Crystal  System  Method  Remark  ¹⁷O NMR quadrupolar coupling parameter C_Q [MHz]  Electric-field-gradient (EFG) asymmetry η
am-InGaZnO<sub>4</sub>  O atom (bonded to 1 In, 1 Ga and 1 Zn; 3.07 Å from the defect) at an O vacancy (charge 0; the missing O was bonded to 1 Ga and 3 Zn; nearest metals Ga at 1.5 Å, Zn at 1.5 Å, Zn at 2.6 Å, Zn at 2.7 Å and Ga at 3.6 Å)  r2SCAN  such values missed their lab check; a learned potential made the glass  5.17  0.63